Calculated properties

At the r²SCAN+rVV10 level, HgIn₂Se₃ (C2/m) shows an exfoliation energy of 11.8 meV/Å², an exfoliation energy of 42 meV/atom and a layer ionisation energy of 5.74 eV.
At the r²SCAN+rVV10 level, PbSe₆Br₂ (C2/m) shows an exfoliation energy of 18.2 meV/Å², an exfoliation energy of 82 meV/atom and a layer ionisation energy of 5.87 eV.
At the r²SCAN+rVV10 level, Sr₂RhP (R3m) shows an exfoliation energy of 51.4 meV/Å², an exfoliation energy of 192 meV/atom, a layer states at Fermi level of 0.45 per eV per atom, a layer work function of 3.09 eV and a layer net moment of 0.50 μB per formula unit.
At the r²SCAN+rVV10 level, AgHgI₂ (P1̄) shows an exfoliation energy of 14.5 meV/Å², an exfoliation energy of 67 meV/atom and a layer ionisation energy of 6.00 eV.